indium gallium oxide (amorphous, 1 In per 2 Ga), nearest metal to an H on metal at an O vacancy holding two H (charge +2) / LAK ΔSCF on r2SCAN geometries (remark: not checked against measurements; a learned potential made the glass; without the cell's charged background, about 0.2 eV higher per unit of positive charge; some sites aren't minima in HSE06; some sites include a lasting rearrangement of the glass) / core-level Ga 2p binding-energy shift (relative to its element's mean in the defect-free film, mean over 8 sites where that is Ga) 0.21 eV / core-level Ga 2p binding-energy shift (relative to its element's mean in the defect-free film, lowest of 8 sites where that is Ga) -0.04 eV / core-level Ga 2p binding-energy shift (relative to its element's mean in the defect-free film, highest of 8 sites where that is Ga) 0.52 eV / core-level Ga 2p binding-energy shift (relative to its element's mean in the defect-free film, mean over the 4 sites where it's bonded to 3 O and 1 H) 0.20 eV / core-level Ga 2p binding-energy shift (relative to its element's mean in the defect-free film, mean over the 4 sites where it's bonded to 4 O and 1 H) 0.23 eV
non-crystalline In–Ga–Zn oxide with [In]:[Ga]:[Zn] = 1:1:2, nearest metal to an H on metal at an O vacancy holding one H (charge +1) / HSE06 ΔSCF on r2SCAN geometries (remark: not checked against measurements; a learned potential made the glass; without the cell's charged background, about 0.2 eV higher per unit of positive charge; some sites include a lasting rearrangement of the glass) / core-level Ga 2p binding-energy shift (relative to its element's mean in the defect-free film, mean over 9 sites where that is Ga) 0.33 eV / core-level Ga 2p binding-energy shift (relative to its element's mean in the defect-free film, lowest of 9 sites where that is Ga) 0.02 eV / core-level Ga 2p binding-energy shift (relative to its element's mean in the defect-free film, highest of 9 sites where that is Ga) 0.66 eV / core-level Zn 2p binding-energy shift (relative to its element's mean in the defect-free film, mean over 12 sites where that is Zn) 0.33 eV / core-level Zn 2p binding-energy shift (relative to its element's mean in the defect-free film, lowest of 12 sites where that is Zn) -0.30 eV / core-level Zn 2p binding-energy shift (relative to its element's mean in the defect-free film, highest of 12 sites where that is Zn) 0.60 eV
gallium zinc oxide (amorphous, 2 Ga per 1 Zn), Ga atom (with a share of the trapped electrons; neighbours O at 1.88, 1.93 and 1.98 Å; H at 2.05 Å; nearest metal Ga at 2.42 Å; 1.47 Å from the defect) at an O vacancy holding one H (charge -1; as H on metal; the missing O was bonded to 3 Ga; nearest metals Ga at 1.5 Å, Ga at 1.7 Å, Ga at 2.1 Å, Zn at 3.6 Å and Ga at 3.6 Å) / LAK ΔSCF on r2SCAN geometries (remark: not checked against measurements; a learned potential made the glass; metals trap two of the electrons; without the cell's charged background, about 0.2 eV higher per unit of positive charge) / core-level Ga 2p binding-energy shift (relative to its element's mean in the defect-free film) -0.41 eV
gallium zinc oxide (amorphous, 1 Ga per 2 Zn), Ga atom (with a share of the trapped electrons; neighbours O at 1.83, 1.89 and 1.96 Å; nearest metal Zn at 2.55 Å; 1.4 Å from the defect) at an O vacancy (charge 0; the missing O was bonded to 1 Ga and 3 Zn; nearest metals Ga at 1.4 Å, Zn at 1.6 Å, Zn at 2.2 Å, Zn at 2.3 Å and Zn at 3.2 Å) / LAK ΔSCF on r2SCAN geometries (remark: not checked against measurements; a learned potential made the glass) / core-level Ga 2p binding-energy shift (relative to its element's mean in the defect-free film) -1.10 eV
pseudomorphic Al₀.₂₅Ga₀.₇₅N/GaN(0001), Ga atom (bonded to 3 N at 1.87 Å; 2.4 Å from the defect's centre; 4.3 Å into the Al0.25Ga0.75N from the interface at the Ga face (0001) of GaN) at an N vacancy (charge +3; 3.5 Å into the Al0.25Ga0.75N from the interface at the Ga face (0001) of GaN) in a stack / PBEsol ΔSCF on HSE06 geometries (remark: atoms' shifts narrowly missed their lab check; one small model of the interface; the alloy is an ordered stand-in; a final state kept from drawing electrons into an empty level) / core-level Ga 2p binding-energy shift (relative to the same atom without the defect) 1.67 eV / initial-state part of the Ga 2p shift (relative to the same atom without the defect) 1.93 eV / final-state (screening) part of the Ga 2p shift (relative to the same atom without the defect) -0.26 eV
amorphous In-Ga oxide (In:Ga = 2:1), Ga atom (neighbours O at 1.91, 1.92, 1.94 and 2.08 Å; H at 1.65 Å; nearest metal In at 3.15 Å; 1.65 Å from the defect) at an O vacancy holding one H (charge -1; as H on metal; the missing O was bonded to 1 In and 2 Ga; nearest metals Ga at 1.8 Å, Ga at 2.0 Å, In at 2.4 Å, Ga at 2.8 Å and In at 3.1 Å) / HSE06 ΔSCF on r2SCAN geometries (remark: not checked against measurements; a learned potential made the glass; it may ionize in a larger cell; metals trap two of the electrons, and in HSE06 such forms are almost never as stable as charge +1; without the cell's charged background, about 0.2 eV higher per unit of positive charge) / core-level Ga 2p binding-energy shift (relative to its element's mean in the defect-free film) -0.29 eV
non-crystalline In–Ga–Zn oxide with [In]:[Ga]:[Zn] = 3:2:1, Ga atom (neighbours O at 1.81, 1.81, 1.86 and 1.94 Å; nearest metal Zn at 3.11 Å; 3.5 Å from the defect) at an O vacancy (charge +2; the missing O was bonded to 1 In and 2 Ga; nearest metals In at 1.9 Å, Ga at 2.2 Å, Ga at 2.7 Å, Ga at 3.4 Å and Ga at 3.5 Å) / r2SCAN ΔSCF (remark: not checked against measurements; a learned potential made the glass; includes a lasting rearrangement of the glass; without the cell's charged background, about 0.2 eV higher per unit of positive charge) / core-level Ga 2p binding-energy shift (relative to its element's mean in the defect-free film) -0.67 eV
low-density non-crystalline InGaZnO₄ (mass density 5.24 g/cm³), Ga atom (with a share of the trapped electrons; neighbours O at 1.87, 1.89 and 1.92 Å; nearest metal Zn at 2.35 Å; 3.46 Å from the defect) at interstitial H (charge -1; as a hydroxyl; nearest metals Zn at 2.6 Å, In at 2.7 Å, Ga at 3.4 Å, Ga at 3.5 Å and Zn at 3.6 Å) / LAK ΔSCF on r2SCAN geometries (remark: not checked against measurements; a learned potential made the glass; metals trap two of the electrons, and in HSE06 such forms are almost never as stable as charge +1; includes a lasting rearrangement of the glass; without the cell's charged background, about 0.2 eV higher per unit of positive charge) / core-level Ga 2p binding-energy shift (relative to its element's mean in the defect-free film) -0.43 eV
non-crystalline In–Ga–Zn oxide with [In]:[Ga]:[Zn] = 5:1:6, metal with a share of the trapped electrons at an O vacancy holding one H (charge -1; with two electrons trapped on metals) / r2SCAN ΔSCF (remark: not checked against measurements; a learned potential made the glass; without the cell's charged background, about 0.2 eV higher per unit of positive charge; most sites may ionize in a larger cell; most sites are probably less stable than at charge +1) / core-level Ga 2p binding-energy shift (relative to its element's mean in the defect-free film, mean over 5 sites where that is Ga) -0.57 eV / core-level Ga 2p binding-energy shift (relative to its element's mean in the defect-free film, lowest of 5 sites where that is Ga) -0.86 eV / core-level Ga 2p binding-energy shift (relative to its element's mean in the defect-free film, highest of 5 sites where that is Ga) -0.20 eV / core-level Zn 2p binding-energy shift (relative to its element's mean in the defect-free film, mean over 11 sites where that is Zn) -0.13 eV / core-level Zn 2p binding-energy shift (relative to its element's mean in the defect-free film, lowest of 11 sites where that is Zn) -0.50 eV / core-level Zn 2p binding-energy shift (relative to its element's mean in the defect-free film, highest of 11 sites where that is Zn) 0.29 eV
gallium zinc oxide (amorphous, 1 Ga per 1 Zn), Ga atom (with a share of the trapped electrons; neighbours O at 1.86, 1.97 and 2.11 Å; nearest metal Zn at 2.59 Å; 1.55 Å from the defect) at an O vacancy (charge 0; the missing O was bonded to 2 Ga and 1 Zn; nearest metals Ga at 1.6 Å, Zn at 1.7 Å, Ga at 2.8 Å, Zn at 3.0 Å and Ga at 3.2 Å) / LAK ΔSCF on r2SCAN geometries (remark: not checked against measurements; a learned potential made the glass) / core-level Ga 2p binding-energy shift (relative to its element's mean in the defect-free film) -0.36 eV
non-crystalline Al₂O₃ layer over a non-crystalline InGaZnO₄ underlayer, Ga atom (bonded to 5 O at 1.85 to 2.03 Å; 3.6 Å from the defect's centre; 2.3 Å into the amorphous InGaZnO4 from the interface) at Sn on Ga's site with added H (charge +2; 1.1 Å into the amorphous InGaZnO4 from the interface) in a stack / PBEsol ΔSCF on HSE06 geometries (remark: atoms' shifts narrowly missed their lab check; one small model of the interface; includes a wider rearrangement of the stack) / core-level Ga 2p binding-energy shift (relative to the mean line inside the amorphous InGaZnO4 without the defect) 0.22 eV / initial-state part of the Ga 2p shift (relative to the mean line inside the amorphous InGaZnO4 without the defect) 0.19 eV / final-state (screening) part of the Ga 2p shift (relative to the mean line inside the amorphous InGaZnO4 without the defect) 0.03 eV
gallium zinc oxide (amorphous, 5 Ga per 1 Zn), Ga atom (neighbours O at 1.88, 1.92, 1.93 and 1.98 Å; H at 1.66 Å; nearest metal Ga at 2.80 Å; 1.66 Å from the defect) at interstitial H (charge -1; as H on metal; nearest metals Ga at 1.7 Å, Ga at 1.9 Å, Ga at 2.7 Å, Ga at 3.3 Å and Ga at 3.4 Å) / r2SCAN ΔSCF (remark: not checked against measurements; a learned potential made the glass; usually not the lowest form at this charge; without the cell's charged background, about 0.2 eV higher per unit of positive charge) / core-level Ga 2p binding-energy shift (relative to its element's mean in the defect-free film) -0.31 eV
amorphous In-Ga oxide (In:Ga = 1:5), Ga atom (with a share of the trapped electrons; neighbours O at 1.87, 1.88 and 1.91 Å; nearest metal Ga at 2.38 Å; 4.16 Å from the defect) at interstitial H (charge -1; as a hydroxyl; nearest metals Ga at 2.6 Å, Ga at 2.6 Å, Ga at 2.8 Å, Ga at 2.8 Å and In at 3.0 Å) / HSE06 ΔSCF on r2SCAN geometries (remark: not checked against measurements; a learned potential made the glass; the structure isn't a minimum in HSE06; metals trap two of the electrons, and in HSE06 such forms are almost never as stable as charge +1; includes a lasting rearrangement of the glass; without the cell's charged background, about 0.2 eV higher per unit of positive charge) / core-level Ga 2p binding-energy shift (relative to its element's mean in the defect-free film) -0.49 eV
non-crystalline In–Ga–Zn oxide with [In]:[Ga]:[Zn] = 1:3:6, Ga atom (neighbours O at 1.80, 1.84 and 1.91 Å; H at 1.60 Å; nearest metal Zn at 2.72 Å; 1.6 Å from the defect) at an O vacancy holding two H (charge 0; as two H on metals; the missing O was bonded to 2 Ga and 1 Zn; nearest metals Ga at 1.8 Å, Ga at 1.9 Å, Zn at 2.5 Å, Ga at 2.6 Å and Zn at 3.2 Å) / r2SCAN ΔSCF (remark: not checked against measurements; a learned potential made the glass) / core-level Ga 2p binding-energy shift (relative to its element's mean in the defect-free film) 0.47 eV
zinc-blende GaP (F-43m), Au on Ga's site, charge -2, atom: Ga with 4 P at 2.31 to 2.38 Å, 3.8 Å from the defect / PBEsol ΔSCF on r2SCAN geometries (remark: such values missed their lab check, which had only other elements; one k-point can split like atoms by about 0.3 eV) / core-level Ga 2p binding-energy shift (relative to the perfect crystal) -0.67 eV
non-crystalline In–Ga–Zn oxide with [In]:[Ga]:[Zn] = 2:3:1, Ga atom (neighbours O at 1.81, 1.83, 1.87 and 1.88 Å; nearest metal In at 2.93 Å; 3.88 Å from the defect) at interstitial H (charge +1; as a hydroxyl; nearest metals Ga at 2.3 Å, Ga at 2.6 Å, In at 2.6 Å, In at 3.0 Å and Ga at 3.0 Å) / r2SCAN ΔSCF (remark: not checked against measurements; a learned potential made the glass; without the cell's charged background, about 0.2 eV higher per unit of positive charge) / core-level Ga 2p binding-energy shift (relative to its element's mean in the defect-free film) -0.03 eV